formula & symmetry & system & theory & remark & result \\
\hline
Zn$_4$Au$_4$Y$_2$CaSr & C2/m & +2.4% biaxial strain parallel to (001) & r²SCAN & - & frequency of the lowest Γ-point optical mode (negative values denote imaginary frequencies) 43.21 cm^-1 \\
Cr3Si-type NiV$_3$ & - & - & PET-OMAD-S (machine-learned potential) & - & mean atomic volume 12.2 Å³ per atom \\
InZnPtMg & F$\bar{4}$3m & - & DFT-LDA & - & mean atomic volume 16.4 Å³ per atom \\
VNbCSn & P$\bar{6}$m2 & - & rev-vdW-DF2 & - & formation enthalpy -0.45 eV/atom \\
Cs3AuIBr & Imm2 & - & optPBE-vdW & - & ΔH$_{mix}$ relative to Cs$_3$AuI$_2$ (Immm) and Cs$_3$AuBr$_2$ (Immm) 3.638 meV atom⁻¹ \\
MoW$_3$N$_4$ & Pm & - & r²SCAN & - & mean atomic volume 11.7 Å³ per atom \\
BaCaNb2B8 & Immm & - & GGA-PBEsol & without LO-TO splitting & maximum zone-center phonon frequency (no LO-TO splitting) 809 cm^-1 \\
RuMnSrAs$_2$ & F222 & - & GGA-PBEsol & not the ground state & mean atomic volume 18.8 Å³ per atom \\